DFT results

- PtBiSe (space group #198), Pb-on-Bi substitution, 1 in 8: rev-vdW-DF2 electronic DOS in a window of about ±0.4 eV centered on the Fermi energy 0.425 states/eV per atom
- NbSe2 (space group P63/mmc), Ca substituting for Nb (site 2 of 2), 1 in 12: rVV10 electronic DOS in a window of about ±0.4 eV centered on the Fermi energy 0.606 states/eV per atom
- Sr₂Pd₄GeBi₃ (space group #115), neutral Pd-on-Bi antisite (4-fold site), 30-atom cell: HSE06 electronic DOS in a window of about ±0.4 eV centered on the Fermi energy 0.415 states/eV per atom
- Ta₄AlSi (space group #124), Mo-on-Ta substitution, 1 in 16: PBEsol electronic DOS in a window of about ±0.4 eV centered on the Fermi energy 0.616 states/eV per atom
- La2AgIr3Ge4 (space group C222), neutral La interstitial, 30-atom cell: HSE06 electronic DOS in a window of about ±0.4 eV centered on the Fermi energy 0.432 states/eV per atom
- Sr₄Cu₄Si₃Ge₅ (space group #8): PBEsol electronic DOS in a window of about ±0.4 eV centered on the Fermi energy 0.343 states/eV per atom, excess enthalpy over a mechanical mixture of Cmcm SrCuSi₂ and Cmcm SrCuGe₂ 4.812 meV per atom
- Mg₂La₃Ga₉ (space group #12), neutral Mg-on-Ga antisite (3-fold site), 28-atom cell: AM05 electronic DOS in a window of about ±0.4 eV centered on the Fermi energy 0.389 states/eV per atom
- Co₃Pd₂Ni₃ (space group #156), Ag-on-Ni substitution (site 3 of 3), 16.7% Ag: LDA electronic DOS in a window of about ±0.4 eV centered on the Fermi energy 1.257 states/eV per atom, spin polarization near the Fermi level -63.92 %, total magnetic moment per cell 14.45 μ_B, largest local magnetic moment (spin contribution) 1.758 μ_B
- Pd₆Au₂Ag (space group #12): r²SCAN electronic DOS in a window of about ±0.4 eV centered on the Fermi energy 1.167 states/eV per atom
- YAuSi (space group #194), neutral vacant Y site, 24-atom cell: HSE06 electronic DOS in a window of about ±0.4 eV centered on the Fermi energy 0.371 states/eV per atom
- Hf6Nb12Al11Hg (space group Amm2): r²SCAN electronic DOS in a window of about ±0.4 eV centered on the Fermi energy 0.666 states/eV per atom
- Ti₃Pt (space group #223): optB88-vdW electronic DOS in a window of about ±0.4 eV centered on the Fermi energy 1.270 states/eV per atom
- MgLa2NbO6 (space group R-3): r²SCAN electronic DOS in a window of about ±0.4 eV centered on the Fermi energy 0.371 states/eV per atom
- TaMoSi (space group #189), As-on-Si substitution (6-fold site), 1 in 9: HSE06 electronic DOS in a window of about ±0.4 eV centered on the Fermi energy 0.221 states/eV per atom
- Sc₆InGa (space group #123), neutral vacant Ga site, 32-atom cell: HISS electronic DOS in a window of about ±0.4 eV centered on the Fermi energy 1.033 states/eV per atom
- In₃GaN₂As₂ (space group #38), Cd-on-Ga substitution, 1 in 4: v2-sregTM electronic DOS in a window of about ±0.4 eV centered on the Fermi energy 0.197 states/eV per atom
- Ti₂WNi (space group #225): SOGGA electronic DOS in a window of about ±0.4 eV centered on the Fermi energy 0.722 states/eV per atom
- Nb₄AuZnC₂ (space group #187), neutral Zn-on-Au antisite, 32-atom cell: r2SCAN-L electronic DOS in a window of about ±0.4 eV centered on the Fermi energy 0.489 states/eV per atom
- Sc2ZrCoCu2Al3 (space group Amm2), neutral Cu-on-Sc antisite, 36-atom cell: r2SCAN+rVV10 electronic DOS in a window of about ±0.4 eV centered on the Fermi energy 0.736 states/eV per atom
- Ba₄PdAg₃ (space group #25), Au-on-Pd substitution, 1 in 4: PBEsol electronic DOS in a window of about ±0.4 eV centered on the Fermi energy 0.702 states/eV per atom
- Ni₃Fe₄Cu (space group #65): r²SCAN electronic DOS in a window of about ±0.4 eV centered on the Fermi energy 0.556 states/eV per atom, spin polarization near the Fermi level -51.09 %, polycrystalline shear modulus in the Voigt-Reuss-Hill approximation 86.52 GPa, E_VRH 225.6 GPa, frequency of the highest optical mode at Γ in the computed cell 303.4 1/cm, largest local magnetic moment (spin contribution) 2.950 μ_B
- diiron silicide (space group #164), As-on-Si substitution, 1 in 12: BEEF-vdW electronic DOS in a window of about ±0.4 eV centered on the Fermi energy 0.629 states/eV per atom, spin polarization near the Fermi level 26.51 %, total magnetic moment per cell 25.14 μ_B, largest local magnetic moment (spin contribution) 2.592 μ_B
- MoVSeTe3 (space group C2/m): HSE06 electronic DOS in a window of about ±0.4 eV centered on the Fermi energy 0.415 states/eV per atom
- Sc₅S₇ (space group #12): LDA electronic DOS in a window of about ±0.4 eV centered on the Fermi energy 0.271 states/eV per atom
- Mo3VTe8 (space group Pmm2), Sb substituting for Te (site 2 of 4), 1 in 16: LDA electronic DOS in a window of about ±0.4 eV centered on the Fermi energy 0.603 states/eV per atom, total magnetic moment per cell 0.004 μ_B, largest local magnetic moment (spin contribution) 0.003 μ_B
- full-Heusler MnCo₂Al: HSE06 electronic DOS in a window of about ±0.4 eV centered on the Fermi energy 0.438 states/eV per atom, spin polarization near the Fermi level -40.76 %, largest local magnetic moment (spin contribution) 3.963 μ_B
- D03 triiron silicide, Mn-on-Fe substitution (next to 4 Fe and 4 Si), 4.17% Mn: HSE06 (remark: doubtful: the cells may be in different spin or electronic states, so their differences needn't come from the stated change) electronic DOS in a window of about ±0.4 eV centered on the Fermi energy 0.330 states/eV per atom, spin polarization near the Fermi level -38.93 %, total magnetic moment per cell 62.71 μ_B
- MoCr₂ (space group #227): vdW-DF2 electronic DOS in a window of about ±0.4 eV centered on the Fermi energy 1.347 states/eV per atom
- TaMoN (space group P4/nmm), Hf substituting for Mo, 1 in 8: mBEEF electronic DOS in a window of about ±0.4 eV centered on the Fermi energy 0.311 states/eV per atom
- Ti₃Zn₃N (space group #227): optB88-vdW electronic DOS in a window of about ±0.4 eV centered on the Fermi energy 0.734 states/eV per atom
- CrN (space group I4/mmm), Ni substituting for Cr, 1 in 16: r²SCAN electronic DOS in a window of about ±0.4 eV centered on the Fermi energy 0.362 states/eV per atom, spin polarization near the Fermi level -1.35 %, total magnetic moment per cell 1.375 μ_B, largest local magnetic moment (spin contribution) 2.450 μ_B
- PtCu₃Al (space group #160), neutral Pt-on-Cu antisite (next to 3 Al, 6 Cu and 3 Pt), 35-atom cell: r²SCAN electronic DOS in a window of about ±0.4 eV centered on the Fermi energy 0.376 states/eV per atom